DFT results

According to PBEsol, orthorhombic Ti3Pb (space group Cmcm) has a lowest q = 0 optical phonon frequency ν_opt (minus sign if imaginary) of 57.22 cm-1.
At the PBEsol+DMFT level, Al4TiGeO10 (space group Amm2) shows a largest local d moment surviving at long times in the paramagnet of 0.036 μB and a largest equal-time local magnetic moment of any d shell of 1.172 μB.
At the LDA level, tetragonal RuRhAu2 (space group I-4m2) (remark: without LO-TO splitting) shows a highest phonon wavenumber at q = 0 (without LO–TO splitting) of 212 cm-1.
According to HISS, cubic HfRhPdSn (space group F-43m) (same cell size and shape as HfRhNiSn) has a DOS within ~0.2 eV of EF of 0.399 states/eV per atom and a mean Fermi velocity ⟨vF⟩ of 5.570 10⁵ m/s.
At the PBEsol level, hexagonal ZrSiC2 (space group P6_3mc) (remark: without LO-TO splitting) shows a highest phonon wavenumber at q = 0 (without LO–TO splitting) of 820 cm-1.
According to rev-vdW-DF2, Ti5TaSb2 (space group P-4m2) has a mean atomic volume of 17.9 Å³ per atom.
According to AM05, tetragonal LiAgGa2S4 (space group I-42m) has a direction-averaged hole mass mh (harmonic mean) of 0.880 m0.
At the AM05 level, tetragonal Sr2In2O5 (space group P4/mmm) shows an enthalpy of formation of -2.06 eV/atom.